First-principles data

CdS (P42/mnm) / GAM / single-crystal elastic constant C44 14.06 GPa / ν<sub>VRH</sub> 0.353 [expt.: CdS (P63mc): Poisson's ratio = 0.38]
wolframite-type ScNbO<sub>4</sub> (P2/c), (010) surface plane, 17.0 Å thick layer / SevenNet-l3i5 (machine-learned potential) (remark: doubtful: the cells may differ in a second way, such as a distortion that only some of them made, so their differences needn't come from the stated change) / surface energy σ 0.74 J/m2